Computed values

1. BiNaCs2 (space group #194): DFT (r2SCAN) (remark: doubtful) hole eff. mass (directional harmonic avg.) 0.823 m_e
2. Ba3CaO4 (space group Cmmm): rigid-ion Morse (force field) atomic volume 18.8 A^3/atom
3. Mo5Nb3 (space group #123): hybrid DFT (HSE06) C33 446.4 GPa, C44 88.65 GPa, νH 0.308, vL (polycrystal) 6.380 km s⁻¹, aggregate shear-wave velocity VS 3.363 km s⁻¹, θD from elastic constants 442.5 K
4. WNb3C2N2 (space group #156): WC atomic volume 10.5 A^3/atom
5. Mo4SeTe7 (space group #156), -3.6% isotropic strain within the (0001) plane: rev-vdW-DF2 atomic volume 23.6 A^3/atom
6. Co5Ga6 (space group Immm), -1% uniaxial strain along [100]: DFT (r2SCAN) total energy per atom referenced to zero strain 1.021 meV atom⁻¹, longitudinal stress in uniaxial tension (+) or compression (−) -2.554 GPa
7. Sc2AsSb (space group #123): RPA@r2SCAN relative energy vs. the P63/mmc polymorph 59.17 meV atom⁻¹
8. ZrMnCuS4 (space group #74): hybrid DFT (HSE06) net spin moment 0.57 Bohr magnetons per atom